Calculated properties

[r2SCAN] diffusion of the O interstitial or interstitialcy along the (0001) twin boundary in WC-type TaN (remark: not checked against measurements): defect formation energy at the boundary minus that of the same defect in bulk TaN = 0.12 eV
[ωB97M-V with measured sublimation enthalpies and rev-vdW-DF2's formation energy of the solid] deposition of MoSi2(s) from MoCl4(g) and 4 SiH2I2(g), releasing 2 SiCl2(g) and 8 HI(g) (remark: this method missed its lab check): ΔrH(298 K) = 2.48 eV
[r2SCAN] cubic W in Im-3m, iron on a tungsten site at a coherent twin boundary (CTB) on (112) (remark: not checked against measurements): segregation energy at the site closest to the fault plane (negative = bound) = 0.096 eV, E_seg at the most stable site near the fault, negative for binding = -0.304 eV
[r2SCAN] a-In–Ga–Zn–O with cation ratio In:Ga:Zn = 3:1:1, O atom (bonded to 3 In and 1 Zn; 3.17 Å from the defect) at interstitial H (charge -1; as a hydroxyl; nearest metals Zn at 2.3 Å, In at 2.4 Å, In at 2.5 Å, In at 3.0 Å and In at 3.2 Å) (remark: not checked against measurements; a learned potential made the glass; it may ionize in a larger cell; metals trap two of the electrons, and in HSE06 such forms are almost never as stable as charge +1; without the cell's charged background, about 0.2 eV higher per unit of positive charge; with the core hole its sign may differ): O 1s BE shift (initial state only) vs. mean O BE of the defect-free film = 0.64 eV, ΔEB(O 1s, initial state) with respect to the same site in the defect-free cell = 0.11 eV
[ωB97M-V/SMD//B3LYP-D4] first transition state in the aqueous cleavage of the Si-N bond of Si(OH)3-NHSi(OH)3 (a cluster model of silicon nitride) by two HF, 3 further explicit waters, etchant at 1 mol/L, its parts already together, associative path; at this point: Si-F forms and 2 H transfers: WBI(Si–N_leaving) = 0.50, intrinsic atomic orbital (IAO) charge on the Si center = 1.90 e, IAO partial charge of the leaving nitrogen atom = -0.97 e, Si-F WBO (bond being formed) = 0.18
[detailed balance with unit sticking on rev-vdW-DF2] Al(CH3)I2 adsorbed on Al-terminated D023-ZrAl3(110) (remark: this method missed its lab check on binding energies; some starts fell apart, so it may be short-lived): common logarithm of the desorption rate coefficient k_des in s⁻¹ at 200 °C = -2.7, common logarithm of the desorption rate coefficient k_des in s⁻¹ at 300 °C = 0.9, common logarithm of the desorption rate coefficient k_des in s⁻¹ at 400 °C = 3.3
[r2SCAN+rVV10] Zr monomer on Ir(111): shortest adatom–Ir bond length at the global-minimum site = 2.50 Å, height h at the preferred adsorption site, above the top atom of the clean surface = 1.95 Å, Bader charge at the most stable site = 1.48 e, unsigned Hirshfeld spin moment of the adatom in its ground-state adsorption site = 0.00 μB, energy in the hcp hollow less that in the fcc hollow = -0.257 eV
[PBEsol ΔSCF on r2SCAN+rVV10 geometries] pristine (-111) facet of m-HfO2, surface Hf atom (bonded to 6 O, and to N of the adsorbate; 0.8 Å below the adsorbate-free surface's top heavy atom) beside the adsorbed product of the step SiH(NMe2)3 → SiH(NMe2)2* + NMe2*, surface coverage 0.76 nm⁻² (remark: its lab check passed, but had no case like this; the product may have lower forms; less sure for a transition metal in a compound): Hf 4f7/2 binding energy shift relative to the substrate peak = -0.23 eV
[PBE0-D3(BJ)/SMD//B3LYP-D4] aqueous cleavage of the Hf-O bond of Hf(OH)3-OY(OH)2(H2O) (a cluster model of doped or mixed HfO2) by HCl, reactants plus 3 explicit H2O, preformed etchant complex conc. 1 M, incoming group attaches to the metal first (remark: this method missed its lab check; includes the metal's uptake of water; the metal may hold too few waters; forms with a further bridge, which can be much lower, were left out): free energy of the product complex with respect to the isolated reactants at 25 °C = -108.2 kJ mol⁻¹
[LDA] monoclinic (P21/c) ZrO2 with Y on 6.25% of the cation sites and W on 3.12% of the cation sites, stress-free, one quasi-random Zr29Y2WO64 cell: mean static k value at fixed strain = 19.9, lowest principal static κ at fixed strain = 16.1, intermediate principal value of the clamped static dielectric tensor = 20.8, largest principal low-frequency dielectric constant, clamped (fixed strain) = 22.9
[optB86b-vdW on r2SCAN geometries] IrO2 in P42/mnm, Be migration by the vacancy mechanism, on Ir's site, paired with a vacancy of Ir (remark: not checked against measurements; a structure wasn't relaxed in its final electronic state): binding energy of the solute–vacancy pair (positive values mean binding) = -0.01 eV
[rev-vdW-DF2] subsurface interstitial F in stepped Rh(211), least tightly bound of 4 adsorbed F per cell (5.6 per nm²), incorporated at its most favorable site up to 2.15 Å into the slab, with the others kept on the surface (remark: metastable, as a structure with a displaced host atom lies lower): F height above the topmost atoms of the clean surface = -1.93 Å, distance from the fluorine atom to its nearest rhodium neighbor = 2.04 Å, distance from F to its nearest F neighbor in the adlayer = 4.71 Å, AIM atomic charge q_F = -0.63 e
[r2SCAN on HSE06 geometries] 4H-SiC, complex of a C antisite on the Si site and N on the C site, 4H polytype, charge 0, spin 1/2, on the hexagonal site of C and the quasi-cubic site of Si, about Cs symmetry, nucleus: Si with 4 C at 1.88 to 1.91 Å, 2.66 Å from the atom with the most spin (remark: the isotropic part lacks core polarization): isotropic ²⁹Si hyperfine parameter A_iso = -61.2 MHz, axial spin-dipolar term b of the ²⁹Si A-tensor (A∥ = a_iso + 2b) = -4.04 MHz
[PBE0-D3(BJ)//ωB97X-D3(BJ)] reactant complex of the gas-phase ligand exchange Cu(iPr-amd) + SiH2I2 → CuI + SiH2IN(C(CH3)(NCH(CH3)2))(CH(CH3)2), singlet; iPr-amd: N,N'-diisopropylacetamidinate (remark: not checked against measurements): H − H(separated reactants) at 298 K = -111.6 kJ mol⁻¹
[HSE06-D3(BJ) on r2SCAN+rVV10 geometries] PtS2-supported PtSSe layer (S-Pt-Se bottom to top) under the AbC AcB → AbC BaC sliding transition, bottom-up stacking notation, uppercase anions, strained into a commensurate 1×1 cell (remark: not checked against measurements): change in the vacuum-to-vacuum electric potential difference, top minus bottom = -190.0 mV, switchable 2D polarisation (half the magnitude of the change in vertical dipole per unit area) = 0.841 pC/m
[HSE06] interstitial N near the interface of amorphous HfO2 on amorphous In3GaZn2O8, 0.6 Å into the amorphous In3GaZn2O8 from interface 2, bonded to 2 O at charge +3, bonded to 2 Hf + 1 In + 1 O at charge -1 (remark: one site in one model; this method missed its lab check): isotropic hyperfine coupling constant A_iso of the 14N nucleus with the most spin density, charge state 0 = 33.7 MHz
[rev-vdW-DF2] substitutional Ta at a lattice site 1.7 Å below the ferromagnetic Ni(100) surface: Ta height above the topmost atoms of the clean surface = -1.57 Å, deviation of the tantalum atom from the regular lattice position = 0.12 Å, distance from the tantalum atom to its nearest nickel neighbor = 2.48 Å, AIM atomic charge q_Ta = 1.23 e, magnetic moment change of the slab = -4.5 μB, maximum relaxation distance of any host atom = 0.15 Å
[RPBE ΔSCF on r2SCAN+rVV10 geometries] clean Co(0001), Hf atom (bonded to 4 F, and to 2 Co of the surface) of intact adsorbed HfF4, surface coverage 1.19 nm⁻² (remark: not checked against measurements; less sure for a transition metal in a compound): Hf 4f7/2 BE shift from Hf with 4 bonded F neighbors in HfF4 vapor (WF of the adsorbate-free surface added) = -3.80 eV
[PBEsol ΔSCF on r2SCAN+rVV10 geometries] clean α-Al2O3(0001) surface, C atom (bonded to 3 H and B; C-B 1.62 Å) of intact adsorbed BMe3, surface coverage 0.73 nm⁻² (remark: its lab check passed, but had no case like this): EB(C 1s) (adsorbate-free surface E_vac = 0, calibrated to one experimental line) = 288.54 eV
[rev-vdW-DF2] sliding vdW homobilayer of GaSe (0° twist, initial stacking AbbA BccB, final stacking AbbA CaaC), εxx = εyy = +2%, atomic planes listed from the bottom, A/B/C for anions and a/b/c for cations (remark: the same calculation in r2SCAN+rVV10 missed its lab check; sensitive to the choice of valence shells): Frenkel–Kontorova width of a shear-type domain wall = 3.95 nm
[rev-vdW-DF2] β-Ga2O3, clean (010) surface, ordered monolayer of the sulfonic acid C10H5F17O3S (R-SO3H → RSO3* + H*, R = 1H,1H,2H,2H-perfluorodecyl, H* on a surface anion), coverage 1.46 molecules nm⁻², 1 per surface cell (remark: this kind of calculation missed its lab check): adlayer thickness from the outermost atom of the uncoated surface to that of the adsorbates, disregarding hydrogen = 8.1 Å
[PBEsol on r2SCAN+rVV10 geometries] a shorted capacitor of polar (Pca21) Hf0.5Zr0.5O2 (001) between O-ended IrO2(100) electrodes, 8 cation planes thick, ordered alloy, rutile IrO2 strained to fit the film, abrupt single-domain model, polarization counted from cubic fluorite, with 1/2 O added and 1/2 H added for each outermost cation at its top interface, polarized toward the top interface (remark: the same calculation in HSE06 missed its lab check; sensitive to spin): conduction-band offset from the electrode Fermi level (P away from the interface) = 3.11 eV, n-type Schottky barrier with polarisation pointing towards the interface = 3.24 eV, hole Schottky barrier height with polarization pointing away from the interface = 0.94 eV, hole barrier height for polarization directed toward the interface = 0.82 eV
[r2SCAN on HSE06 geometries] ordered Hf0.5Zr0.5O2 in Pc, complex of Mg on the Hf site and an O vacancy defect, polar orthorhombic phase, Hf and Zr in alternate (001) planes, charge -1, spin 1/2, on the O site with 2 Hf and 1 Zr at a mean 2.11 Å, about C1 symmetry, nucleus: O with 2 Hf at 2.12 to 2.24 Å and 2 Zr at 2.15 to 2.23 Å, 2.23 Å from the atom with the most spin (remark: in a test radical the isotropic part was over 25% off the all-electron value): isotropic ¹⁷O hyperfine constant A_iso = -11.8 MHz, anisotropic part b of the ¹⁷O hyperfine interaction (A∥ = a_iso + 2b) = -1.34 MHz
[r2SCAN] amorphous In-Ga-Zn oxide (In:Ga:Zn = 3:2:1), 12 O atoms (those within 4 Å of the defect) at interstitial H (charge -1; as H on metal; nearest metals In at 1.9 Å, In at 2.2 Å, In at 2.7 Å, In at 2.8 Å and Ga at 2.9 Å) (remark: not checked against measurements; a learned potential made the glass; usually not the lowest form at this charge; without the cell's charged background, about 0.2 eV higher per unit of positive charge): average initial-state O 1s core-level binding energy shift relative to the same atoms in the defect-free structure = -0.10 eV